First-principles data

At the r²SCAN-D4//ωB97X-D3(BJ) level, gas-phase protolytic ligand exchange between IrCl3 and (CH3)3CNH2 forming Ir((CH3)3CNH)Cl2 and HCl (remark: the same calculation in ωB97M-V missed its lab check on activation energies; strong spin-orbit coupling is left out) shows a singlet TS enthalpy relative to isolated reactants (T = 298 K) of 3.2 kJ mol⁻¹. At the r²SCAN-D4//ωB97X-D3(BJ) level, the gas-phase formation of MoO(HCOO)Cl2 and HCl from MoOCl3 and HCOOH by protonolysis (remark: the same calculation in ωB97M-V missed its lab check on activation energies) shows an activation enthalpy at 298 K relative to the separated reactants on the doublet surface of -15.7 kJ mol⁻¹. At the ωB97M-V//ωB97X-D3(BJ) level, the gas-phase protolysis Ta(CH3)3ClI + HI → Ta(CH3)3I2 + HCl (remark: this method missed its lab check on activation energies) shows a singlet TS enthalpy relative to isolated reactants (T = 298 K) of 60.6 kJ mol⁻¹. According to ωB97M-V//ωB97X-D3(BJ), the gas-phase formation of SnH2 and HCl from SnHCl and H2 by protonolysis (remark: this method missed its lab check on activation energies; the saddle lies below the separated products) has a singlet TS enthalpy relative to isolated reactants (T = 298 K) of 109.0 kJ mol⁻¹. According to PW6B95-D3(BJ)//ωB97X-D3(BJ), the gas-phase protolysis WCl2I3 + HI → WClI4 + HCl (remark: the same calculation in ωB97M-V missed its lab check on activation energies; strong spin-orbit coupling is left out) has an activation enthalpy at 298 K relative to the separated reactants on the doublet surface of 13.6 kJ mol⁻¹. According to PBE0-D3(BJ)//ωB97X-D3(BJ), the gas-phase formation of Ta(CH3O)4I and CH3OH from Ta(CH3O)5 and HI by protonolysis (remark: the same calculation in ωB97M-V missed its lab check on activation energies; a lower saddle may exist) has a singlet TS enthalpy relative to isolated reactants (T = 298 K) of -25.0 kJ mol⁻¹. According to PBE0-D3(BJ)//ωB97X-D3(BJ), the gas-phase reaction EtCpRh(CO)2 + HCl → RhCl(CO)2 + EtCpH (EtCpH: 1-ethylcyclopentadiene) (remark: the same calculation in ωB97M-V missed its lab check on activation energies; the saddle lies below the separated products) has a singlet TS enthalpy relative to isolated reactants (T = 298 K) of 84.5 kJ mol⁻¹. According to PW6B95-D3(BJ)//ωB97X-D3(BJ), the gas-phase ligand exchange MoH2(EtCp)2 + Zn(C2H5)2 → MoH(C2H5)(EtCp)2 + ZnH(C2H5) (remark: not checked against measurements) has a singlet TS enthalpy relative to isolated reactants (T = 298 K) of 173.8 kJ mol⁻¹. According to PBE0-D3(BJ)//ωB97X-D3(BJ), the gas-phase silylation Ni(dmap)2 + Si2H6 → Ni(SiH3)(dmap) + SiH3OCH(CH2N(CH3)2)(CH3) (dmap: 1-dimethylamino-2-propoxide) (remark: not checked against measurements; spin-contaminated) has a singlet TS enthalpy relative to isolated reactants (T = 298 K) of 52.3 kJ mol⁻¹. According to PBE0-D3(BJ)//ωB97X-D3(BJ), the gas-phase formation of Si(NH2)2(OCH3)2 and CH3OH from Si(NH2)(OCH3)3 and NH3 by protonolysis (remark: the same calculation in ωB97M-V missed its lab check on activation energies) has a singlet TS enthalpy relative to isolated reactants (T = 298 K) of 93.6 kJ mol⁻¹. According to r²SCAN-D4//ωB97X-D3(BJ), the gas-phase formation of Al(CH3)2Br and CH4 from Al(CH3)3 and HBr by protonolysis (remark: the same calculation in ωB97M-V missed its lab check on activation energies) has a singlet TS enthalpy relative to isolated reactants (T = 298 K) of -21.9 kJ mol⁻¹. At the CCSD(T)//ωB97X-D3(BJ) level, the gas-phase formation of SiCl(OH)3 and CH4 from SiCl(CH3)(OH)2 and H2O by protonolysis (remark: the same calculation in ωB97M-V missed its lab check on activation energies; a lower saddle may exist) shows a singlet TS enthalpy relative to isolated reactants (T = 298 K) of 163.7 kJ mol⁻¹. According to r²SCAN-D4//ωB97X-D3(BJ), the gas-phase formation of MoO2(NH2)2 and HCl from MoO2(NH2)Cl and NH3 by protonolysis (remark: the same calculation in ωB97M-V missed its lab check on activation energies; the saddle lies below the separated products) has a singlet TS enthalpy relative to isolated reactants (T = 298 K) of 44.5 kJ mol⁻¹. At the ωB97M-V//ωB97X-D3(BJ) level, the ligand swap between (cod)Pt(CH3)2 and BCl3 in the gas phase, forming (cod)Pt(CH3)Cl + BCl2CH3 (cod: 1,5-cyclooctadiene) (remark: not checked against measurements; a far lower saddle may exist) shows a singlet TS enthalpy relative to isolated reactants (T = 298 K) of 13.6 kJ mol⁻¹. According to CCSD(T)//ωB97X-D3(BJ), the gas-phase formation of Ni(CH2CHCH2)(PH2) and CH3CHCH2 from Ni(CH2CHCH2)2 and PH3 by protonolysis (remark: the same calculation in ωB97M-V missed its lab check on activation energies; the saddle lies below the separated products; a large T1 diagnostic; its basis overbinds saddles with such heavy atoms, so the barrier is probably too low) has a singlet TS enthalpy relative to isolated reactants (T = 298 K) of 77.9 kJ mol⁻¹. At the CCSD(T)//ωB97X-D3(BJ) level, the metathesis reaction HfI4 + GeH4 → HfHI3 + GeH3I in the gas phase (remark: not checked against measurements; the saddle lies below the separated products; its basis overbinds saddles with such heavy atoms, so the barrier is probably too low) shows a singlet TS enthalpy relative to isolated reactants (T = 298 K) of 120.7 kJ mol⁻¹. At the r²SCAN-D4//ωB97X-D3(BJ) level, gas-phase protolytic ligand exchange between TaBr5 and (CH3)2NNH2 forming Ta(CH3N(CH3)NH)Br4 and HBr (remark: the same calculation in ωB97M-V missed its lab check on activation energies) shows a singlet TS enthalpy relative to isolated reactants (T = 298 K) of -9.9 kJ mol⁻¹. According to r²SCAN-D4//ωB97X-D3(BJ), the gas-phase formation of SiH(CH3)(NH2)2 and CH4 from SiH(CH3)2(NH2) and NH3 by protonolysis (remark: the same calculation in ωB97M-V missed its lab check on activation energies) has a singlet TS enthalpy relative to isolated reactants (T = 298 K) of 168.5 kJ mol⁻¹. According to CCSD(T)//ωB97X-D3(BJ), the gas-phase ligand exchange TaF5 + GeH4 → TaHF4 + GeH3F (remark: not checked against measurements; the saddle lies below the separated products; its basis overbinds saddles with such heavy atoms, so the barrier is probably too low) has a singlet TS enthalpy relative to isolated reactants (T = 298 K) of 95.7 kJ mol⁻¹. At the PBE0-D3(BJ)//ωB97X-D3(BJ) level, the gas-phase formation of Sn(CH3)3(PH2) and CH4 from Sn(CH3)4 and PH3 by protonolysis (remark: the same calculation in ωB97M-V missed its lab check on activation energies) shows a singlet TS enthalpy relative to isolated reactants (T = 298 K) of 207.5 kJ mol⁻¹. According to PW6B95-D3(BJ)//ωB97X-D3(BJ), the metathesis reaction SiHCl3 + Ga(CH3)3 → SiCl3CH3 + GaH(CH3)2 in the gas phase (remark: not checked against measurements) has a singlet TS enthalpy relative to isolated reactants (T = 298 K) of 85.5 kJ mol⁻¹. According to PW6B95-D3(BJ)//ωB97X-D3(BJ), the gas-phase abstraction RhCl(CO)2 + GeH3 → Rh(CO)2 + GeH3Cl (remark: the same calculation in ωB97M-V missed its lab check on activation energies; the saddle lies below the separated products) has an activation enthalpy at 298 K relative to the separated reactants on the doublet surface of -91.3 kJ mol⁻¹. At the ωB97M-V//ωB97X-D3(BJ) level, the gas-phase formation of SiBr(CH3)3 and HCl from SiCl(CH3)3 and HBr by protonolysis (remark: this method missed its lab check on activation energies) shows a singlet TS enthalpy relative to isolated reactants (T = 298 K) of 144.7 kJ mol⁻¹. At the ωB97M-V//ωB97X-D3(BJ) level, the gas-phase ligand exchange Mo(N(CH3)2)4 + Si2H6 → MoH(N(CH3)2)3 + CH3N(CH3)SiH2SiH3 (remark: not checked against measurements; the saddle lies below the separated products) shows a singlet TS enthalpy relative to isolated reactants (T = 298 K) of 15.6 kJ mol⁻¹. According to r²SCAN-D4//ωB97X-D3(BJ), the gas-phase protolysis Rh(NH2)2F4 + NH3 → Rh(NH2)3F3 + HF (remark: the same calculation in ωB97M-V missed its lab check on activation energies; spin-contaminated; part of the path wasn't followed, so the barrier may be higher) has an activation enthalpy at 298 K relative to the separated reactants on the doublet surface of 95.0 kJ mol⁻¹. At the PW6B95-D3(BJ)//ωB97X-D3(BJ) level, the gas-phase insertion Si(CH3)3(N(CH3)2) + SiHCl → CH3N(CH3)Si(CH3)2SiHClCH3 (remark: the same calculation in ωB97M-V missed its lab check on activation energies) shows a singlet TS enthalpy relative to isolated reactants (T = 298 K) of 34.7 kJ mol⁻¹. At the r²SCAN-D4//ωB97X-D3(BJ) level, the gas-phase ligand exchange MoI4 + Zn(C2H5)2 → Mo(C2H5)I3 + Zn(C2H5)I (remark: not checked against measurements) shows an activation enthalpy ΔH‡ at 298 K for the triplet pathway from isolated reactants of -6.1 kJ mol⁻¹. According to PW6B95-D3(BJ)//ωB97X-D3(BJ), the vapor-phase oxidative addition (OA) step RhH(PF3)3 + H2O → RhH2(OH)(PF3)3 (remark: the same calculation in ωB97M-V missed its lab check on activation energies) has a singlet TS enthalpy relative to isolated reactants (T = 298 K) of 141.7 kJ mol⁻¹. According to PBE0-D3(BJ)//ωB97X-D3(BJ), the gas-phase protolysis Ir(EtCp)(CO)2 + N2H4 → Ir(NH2NH)(CO)2 + EtCpH (EtCpH: 1-ethylcyclopentadiene) (remark: the same calculation in ωB97M-V missed its lab check on activation energies) has a singlet TS enthalpy relative to isolated reactants (T = 298 K) of 94.7 kJ mol⁻¹. According to CCSD(T)//ωB97X-D3(BJ), the gas-phase formation of TiCl2I2 and HCl from TiCl3I and HI by protonolysis (remark: the same calculation in ωB97M-V missed its lab check on activation energies; its basis overbinds saddles with such heavy atoms, so the barrier is probably too low) has a singlet TS enthalpy relative to isolated reactants (T = 298 K) of 63.5 kJ mol⁻¹. At the PBE0-D3(BJ)//ωB97X-D3(BJ) level, the silyl-transfer reaction NbBr5 + SiHCl3 → Nb(SiCl3)Br4 + HBr in the gas phase (remark: not checked against measurements) shows a singlet TS enthalpy relative to isolated reactants (T = 298 K) of 100.6 kJ mol⁻¹. According to ωB97M-V//ωB97X-D3(BJ), the gas-phase reaction WCl5 + Si(NH2)(OSiH3)3 → W(NHSi(OSiH3)3)Cl4 + HCl (second reactant: a molecular model of an amino group on oxide; surface modeled: silicon oxynitride) (remark: not checked against measurements; strong spin-orbit coupling is left out) has an activation enthalpy at 298 K relative to the separated reactants on the doublet surface of -1.8 kJ mol⁻¹.